First-principles data

SiMe3Cl adsorbed on amorphous SiO2 with 4.1 OH per nm², adsorbed as the whole molecule, 0.69 per square nanometre by HSE06-D3//r2SCAN+rVV10 (remark: the same calculation in r2SCAN+rVV10 missed its lab check; one small patch, and a learned potential made the glass; the surface is metastable, as it has a lower form) → adsorption energy (negative if bound) -0.99 eV
TiCl4 adsorbed on Ge(111), with one Cl on each top Ge atom, coverage 0.80 per nm², intact by rev-vdW-DF2//r2SCAN+rVV10 (remark: not checked against measurements) → adsorption energy (negative if bound) -0.28 eV
atomic H adsorbed on GaAs(100)-(2×2), ending in As-S pairs, coverage 0.78 per nm² by r2SCAN+rVV10 in VASP (remark: not checked against measurements; a bond of the surface opens) → adsorption energy (negative if bound) -1.98 eV, adsorption energy relative to ½ H2 0.35 eV
octafluorocyclobutane adsorbed on β-Si3N4(0001) with 6.0 F and 6.0 NH per nm², adsorbed as the whole molecule, 0.67 per square nanometre by r2SCAN+rVV10 (remark: not checked against measurements) → adsorption energy (negative if bound) -0.51 eV
RuCp2 adsorbed on 4H-SiC(0001), with one H on each top Si atom, coverage 1.02 per nm², intact by HSE06-D3//r2SCAN+rVV10 (remark: not checked against measurements) → adsorption energy (negative if bound) -0.51 eV
SiH2I2 adsorbed on a bare TiSi2 (C54) (001) slab, adsorbed as the whole molecule, 0.64 per square nanometre by optB88-vdW (remark: not checked against measurements; the thin slab distorts; the surface is metastable, as it has a lower form; at best metastable, as a reacted form is lower in r2SCAN+rVV10) → adsorption energy (negative if bound) -1.44 eV
atomic H on the mono-Br Si(100) 2×1 dimer surface, θ = 0.85 nm⁻² by RPBE-D3//r2SCAN+rVV10 (remark: not checked against measurements; a bond of the surface opens) → adsorption energy (negative if bound) -1.20 eV, adsorption energy relative to ½ H2 1.08 eV
aniline adsorbed on amorphous HfO2 with 6.7 OH per nm², coverage 0.84 per nm², intact by RPA@PBEsol//r2SCAN+rVV10 (remark: not checked against measurements; one small patch, and a learned potential made the glass) → adsorption energy (negative if bound) -1.16 eV
MgCp2 adsorbed on bare rutile TiO2(110), adsorbed as the whole molecule, 0.87 per square nanometre by ωB97M-V//r2SCAN+rVV10 (remark: not checked against measurements; partly dissociated, with a bond stretched by over 18%; depends on the slab's thickness) → adsorption energy (negative if bound) -1.68 eV
AlMe2Cl adsorbed on the bare Al(111) surface, adsorbed as the whole molecule, 0.91 per square nanometre by r2SCAN+rVV10 (remark: this method missed its lab check; counts from the monomer, though the vapour can be largely dimers) → adsorption energy (negative if bound) -0.91 eV
Ru(chd)(CO)3 adsorbed on Ru(0001) precovered with 7.5 O per nm², 1.59 nm² cell, chd: 1,3-cyclohexadiene by RPBE//rev-vdW-DF2 (remark: the same calculation in rev-vdW-DF2 missed its lab check on clean surfaces) → adsorption energy E_ads (negative = bound) -0.05 eV, shift in adsorption energy vs. the clean surface (positive if weaker) 1.14 eV
MgCp2 adsorbed on Si0.5Ge0.5(100)-(2×1), with one Cl on each dimer atom, coverage 0.82 per nm², intact by HSE06-D3//r2SCAN+rVV10 (remark: not checked against measurements; one random arrangement of the alloy; at best metastable, as a reacted form is lower in r2SCAN+rVV10) → adsorption energy (negative if bound) -0.52 eV
CF2 adsorption complex on clean Cu(111), adsorbed as the whole molecule, 1.14 per square nanometre by rev-vdW-DF2 (remark: the same calculation in r2SCAN+rVV10 missed its lab check) → adsorption energy (negative if bound) -1.43 eV
NH3 adsorbate on a bare m-ZrO2(-111) slab, adsorbed as the whole molecule, 0.75 per square nanometre by RPA+rSE@PBEsol//r2SCAN+rVV10 (remark: not checked against measurements) → adsorption energy (negative if bound) -1.33 eV
SiH2Cl2 adsorbed on Ni/Si-terminated NiSi(111) precovered with 0.6 iPr-dad per nm², 1.54 nm² cell, iPr-dad: 1,4-diisopropyl-1,4-diazabutadiene by rev-vdW-DF2 (remark: this method missed its lab check on clean surfaces) → adsorption energy E_ads (negative = bound) -0.47 eV
adsorbed Si(CH3)3(N(C(CH3)(NCH3))(CH3)) on the Ir(111) surface by optB88-vdW//rev-vdW-DF2 (remark: the same calculation in rev-vdW-DF2 missed its lab check) → adsorption energy E_ads (negative = bound) -1.95 eV, formation energy relative to CH4(g), NH3(g), SiH4(g) and H2(g) 2.87 eV
HCl adsorbed on GaN(0001) with 3/4 ML Cl (three Cl per four top Ga atoms), adsorbed as the whole molecule, 0.95 per square nanometre by ωB97M-V//r2SCAN+rVV10 (remark: not checked against measurements; the slab has an unscreened polarization field) → adsorption energy (negative if bound) -0.19 eV
adsorbed CH2 on clean TiN(100), adsorbed as the whole molecule, 0.86 per square nanometre by vdW-DF2 (remark: the same calculation in r2SCAN+rVV10 missed its lab check) → adsorption energy (negative if bound) -2.76 eV
Mo(CH2CHCH2)Cp(CO)2 adsorbed on Mo(110) precovered with 1.7 (Cp) per nm², 1.75 nm² surface supercell by r2SCAN+rVV10//rev-vdW-DF2 (remark: the same calculation in rev-vdW-DF2 missed its lab check on clean surfaces; an adsorbed state may be short-lived) → adsorption energy E_ads (negative = bound) -5.69 eV
AlMe2Cl adsorbed on bare α-Al2O3(1-102), adsorbed as the whole molecule, 0.82 per square nanometre by rev-vdW-DF2//r2SCAN+rVV10 (remark: not checked against measurements; counts from the monomer, though the vapour can be largely dimers) → adsorption energy (negative if bound) -2.68 eV
HF adsorbed on the Rh(111) surface by r2SCAN+rVV10//rev-vdW-DF2 (remark: the same calculation in rev-vdW-DF2 missed its lab check; the slab's lower magnetic state isn't used) → adsorption energy E_ads (negative = bound) -0.25 eV
Al(CH3CH(CH2)CH3)2(iPr-amd) adsorbed on Al-terminated θ-CuAl2(001), iPr-amd: N,N'-diisopropylacetamidinate by RPBE//rev-vdW-DF2 (remark: the same calculation in rev-vdW-DF2 missed its lab check) → adsorption energy E_ads (negative = bound) 0.47 eV, formation energy w.r.t. Al(s) + CH4(g) + NH3(g) + H2(g) 14.29 eV
PhSH adsorbed on bare RuO2(110), adsorbed as the whole molecule, 0.85 per square nanometre by vdW-DF2 (remark: the same calculation in r2SCAN+rVV10 missed its lab check; at best metastable, as a reacted form is lower in r2SCAN+rVV10) → adsorption energy (negative if bound) -1.79 eV
HCl adsorbed on hydroxylated hexagonal La2O3(0001) with 10.0 OH per nm², adsorbed as the whole molecule, 0.83 per square nanometre by RPA@PBEsol//r2SCAN+rVV10 (remark: not checked against measurements; one of several forms of this termination; the surface is metastable, as it has a lower form; at best metastable, as a reacted form is lower in r2SCAN+rVV10) → adsorption energy (negative if bound) -0.10 eV
CoCp(CO)2 adsorbed on bare AlN(10-10), adsorbed as the whole molecule, 1.08 per square nanometre by ωB97M-V//r2SCAN+rVV10 (remark: not checked against measurements) → adsorption energy (negative if bound) -3.46 eV
Ta(NMe2)5 adsorbed on bare InP(110), coverage 0.68 per nm², intact by ωB97M-V//r2SCAN+rVV10 (remark: the same calculation in r2SCAN+rVV10 missed its lab check) → adsorption energy (negative if bound) -1.64 eV